Computed values

At the r2SCAN+rVV10 level, a 2D sheet of SnSi₄C₃Ge₂ (Imm2, No. 44) (2-layer) (remark: doubtful) shows an electron work function of 4.3 eV.